AM05 run on VCrCN (space group R3m) finished: total magnetic moment per atom = 0.40 μ_B/atom
DFT (LDA) run on barium tantalum ruthenium oxide (Ba3TaRu2O9) (space group P4/mmm) (remark: not the ground state) finished: total magnetic moment per atom = 0.06 μ_B/atom
DFT (LDA) run on tetragonal perovskite VPbO3, opposite spins on successive (100) layers finished: total magnetic moment per atom = 0.00 μ_B/atom
DFT-PBEsol run on FePtPd2 (space group Fm-3m) finished: total magnetic moment per atom = 0.97 μ_B/atom
DFT (r2SCAN) run on molybdenum manganese oxide (MoMnO4) (space group Cmmm) finished: total magnetic moment per atom = 0.72 μ_B/atom
PBE+U run on Eu-Ag-In compound EuAg6In6 (space group Immm) finished: total magnetic moment per atom = 0.55 μ_B/atom
PBE+U run on manganese titanium oxide (MnTi3O7) (space group P21/m) finished: total magnetic moment per atom = 0.00 μ_B/atom
DFT-PBEsol run on AgMnF3 (space group Pm-3m) (remark: not the ground state) finished: total magnetic moment per atom = 0.00 μ_B/atom
BLYP run on FeCo3PtNi3 (space group P4mm), +1% uniaxial strain along [001] finished: total magnetic moment per atom = 1.26 μ_B/atom
DFT (LDA) run on chromium tin oxide (Cr3SnO8) (space group C2/m), +2.25% equibiaxial strain in (001), other strain components zero finished: total magnetic moment per atom = 0.50 μ_B/atom
hybrid DFT (HSE06) run on manganese sulfide (MnS2) (space group Pa-3), uniaxially strained by -0.75% along [111] finished: total magnetic moment per atom = 0.33 μ_B/atom
revPBE run on Mn-Co-Ni-Al compound MnCo2NiAl4 (space group Pmmm), Pmmm-ordered finished: total magnetic moment per atom = 0.11 μ_B/atom